DFT results

| crystal | symmetry | case | functional | remark | result | measured |
|---|---|---|---|---|---|---|
| K2AlInTe4 | I-42m | - | PBEsol+D3(BJ) | - | volume 30 Å^3/atom | - |
| ZrSiTe | P4/nmm | (100) surface, 3.7 Å film | PBE | - | work function φ 4.5 eV | - |
| YCuAs2 | P4/nmm | - | PBE | - | density of electronic states g(E) within roughly 0.2 eV on either side of the Fermi level 0.239 states/eV per atom | - |
| carbon | Fd-3m, No. 227 | (110) facet, H-terminated 13.8 Å slab | HSE06@PBE | - | calculated band gap 2.7 eV | bulk C (diamond, Fd-3m): band gap 5.6 eV |
| MgPbSeTe | R3m | (11-20) surface, 8.5 Å film | PBE | - | ionization energy 5.1 eV | - |
| ZrSnS4 | Pc, No. 7 | neutral tin on the zirconium site (SnZr), 24-atom simulation cell, with respect to the elemental phases | r2SCAN | - | E_form 4.8 eV | - |
| MnWO4 | P2/c | (001) surface, 5.0 Å film | PBE | doubtful: it includes the strain energy of another functional's geometry | surface energy 0.7 J m⁻² | - |
| Cs2TiCl3Br3 | R3m, No. 160 | - | PET-OMat-S (machine-learned potential) | - | Hill-averaged shear modulus GH 4.21 GPa; Young's modulus E in the Hill approximation 10.80 GPa; second-order elastic constant C11 14.50 GPa; second-order elastic constant C12 5.66 GPa; second-order elastic constant C13 4.90 GPa; second-order elastic constant C33 14.89 GPa | - |